Computed values

Calculations on Cs4MnCoS4 (I222, No. 23) with GGA-PBE yield a mean nearest-neighbour (NN) distance of cobalt for a coordination number of 4 of 2.363 Å.